Computed values

HfZrIn2N4 (space group Imma) by r²SCAN → computed band gap E$_g$ 0.0 eV